Simulation summary

Compound; Space group; Theory; Result
FeCo2RhN; P4/mmm, #123; r2SCAN meta-GGA; "electric field gradient V_zz at Rh 0.10 ×10²¹ V/m²; quadrupole asymmetry parameter for rhodium 0.00; electric field gradient V_zz at N 0.53 ×10²¹ V/m²; quadrupole asymmetry parameter for nitrogen 0.00; magnitude of e²qQ/h at the N site 0.262 MHz; highest pure quadrupole resonance frequency of nitrogen 0.196 MHz"
Ca5Mg2Ni2; Cmce, #64; r2SCAN meta-GGA; "electric field gradient V_zz at Mg -0.84 ×10²¹ V/m²; quadrupole asymmetry parameter for magnesium 0.15; magnitude of e²qQ/h at the Mg site 4.05 MHz; highest pure quadrupole resonance frequency of magnesium 1.21 MHz; electric field gradient V_zz at Ni 0.72 ×10²¹ V/m²; quadrupole asymmetry parameter for nickel 0.20"
RhPd2Ag; R-3m, #166; r2SCAN meta-GGA; "hyperbolic spectral bandwidth Δ(ħω) 0.00 eV; average interband ε₂ between 800 and 2500 nm 50"
Y5NpN6; C2/m, #12; r2SCAN meta-GGA; magnitude of the Np spin magnetic moment with spin-orbit coupling 2.47 μB
Sr3Ag2In4; C2/m, #12; r2SCAN meta-GGA; "C11 73.4 GPa; C12 30.7 GPa; C13 18.6 GPa; C22 80.4 GPa; C23 30.0 GPa; C33 68.9 GPa"
CuMnAu2O6; C2/c, #15; r2SCAN+U; V/N 12 Å³/atom
Ag2Cu3Cl8; P-1, #2; r2SCAN meta-GGA; effective electron mass along a direction 7° from [010] 4.3 m0
Mg5Pd2Sn2; Cmce; r2SCAN meta-GGA; "σ_abs/V for a small spherical nanoparticle in water at λ = 400–700 nm 14 μm²/μm³; σ_abs/V for a small spherical nanoparticle in water at λ = 700–1350 nm 2.9 μm²/μm³"
Cs2KMoBr6; Fm-3m; r2SCAN+U+rVV10; "n(Br 4p) per atom summed over filled states 5.6; DOS-weighted average of E − E_VBM over occupied Br 4p states -1.50 eV"
K3La2CeSe6; C2/m, #12; r2SCAN+rVV10; "density of states effective mass for electrons 9.7 m0; N_c at 300 K 7.6e+20 cm⁻³; energy offset of the next same-spin conduction band 0.00 eV; spin splitting between the conduction band edges 0.05 eV; valence-band density-of-states effective mass 20 m0; effective density of states in the valence band at 300 K 2.2e+21 cm⁻³"
wurtz-stannite Cu2HgSiS4; -; r2SCAN meta-GGA; valence-band separation E_v1 − E_v2 0.02 eV
Cs2Ag2ZrSe2S2; C2; r2SCAN+rVV10; "density of states effective mass for electrons 0.61 m0; N_c at 300 K 1.2e+19 cm⁻³; energy of the next conduction band above the lowest one 0.60 eV; effective hole mass 0.95 m0; valence-band density-of-states effective mass 2.4 m0; effective density of states in the valence band at 300 K 9.5e+19 cm⁻³"